## Cu2Mg2(SO4)3 (space group Pbcn)
derived from HSE06, and from the study of self-trapping (r²SCAN, with the carrier's self-interaction removed), with any spin-orbit correction results
computed bandgap with any SOC correction, minus the depth of the hole polaron level: 2.23 eV

## Rb6Al3H4F11 (space group Pmm2)
derived from HSE06, and from the study of self-trapping (r²SCAN, with the carrier's self-interaction removed), with any spin-orbit correction results
computed bandgap with any SOC correction, minus the depth of the hole polaron level: 2.24 eV